First-principles data

[DFT (r2SCAN)] Sr5O4 in I4/m, W substituting for Sr (5-fold site), 1 in 20: lattice parameter a = 8.320 angstrom, unit-cell parameter c = 5.139 angstrom, ⟨d_NN⟩ (dopant site, 5-fold coordination) = 2.416 angstrom, volumetric strain based on volume per atom = -1.995 %
[DFT (r2SCAN)] La5PtZn4 in P4/mmm: atomic volume = 26.1 A^3/atom
[r2SCAN+D3(BJ)] V3TeSe5 in Cm: ρ_calc = 6.137 g/cm3, mean nearest-neighbor separation = 2.437 angstrom, lattice parameter a = 13.49 angstrom, lattice parameter b = 3.363 angstrom, unit-cell parameter c = 8.572 angstrom, lattice angle β of the conventional cell = 110.0 deg
[DFT (r2SCAN)] Ca8Zn6CdIn in Cmmm: E_f = -0.29 eV per atom